Calculations on PtNi3S6 (R-3) (R-3 order with 50% unlike pairs) with r²SCAN+rVV10 yield a density of states N(E) averaged over approximately EF ± 0.4 eV of 0.536 states/eV per atom and a ΔE vs. R3 order of -1.402 meV atom⁻¹.
With r²SCAN, we obtain for orthorhombic ordered NbSe0.5S0.5 (Pmm2) (Pmm2 chemical order, 25% hetero-pairs) a density of states N(E) averaged over approximately EF ± 0.4 eV of 0.638 states/eV per atom.
With DFT-LDA, we obtain for tetragonal Ta2Ag9Ni (P4/mmm) (using the Ta2Pt9Ni cell parameters) a density of states N(E) averaged over approximately EF ± 0.4 eV of 1.109 states/eV per atom.
With MS1, we obtain for Cu2STe (R3m) (at 3 GPa) a density of states N(E) averaged over approximately EF ± 0.4 eV of 0.672 states/eV per atom.
Calculations on monoclinic La4Bi3Te (P2/c) with DFT-LDA yield a density of states N(E) averaged over approximately EF ± 0.4 eV of 0.323 states/eV per atom.
Calculations on monoclinic NpSi2 (C2/c) (biaxial ε∥ = +4.5%, (001) plane) with GGA-PBEsol yield a density of states N(E) averaged over approximately EF ± 0.4 eV of 1.976 states/eV per atom and an average of the two in-plane principal stresses (tension taken as positive) of 7.155 GPa.
Calculations on monoclinic Ag3CrF7 (Cm) with r²SCAN yield a density of states N(E) averaged over approximately EF ± 0.4 eV of 0.429 states/eV per atom, a spin polarization near EF of 75.00 % and a max. atomic spin moment ms of 2.428 μ_B.
With AM05, we obtain for tetragonal BaCuCrAs2 (I-4m2) (uud spin arrangement) a density of states N(E) averaged over approximately EF ± 0.4 eV of 0.762 states/eV per atom, a spin polarization near EF of 7.61 %, a max. atomic spin moment ms of 2.316 μ_B and an energy relative to the ferromagnetically initialized state of 206.8 meV per Cr atom.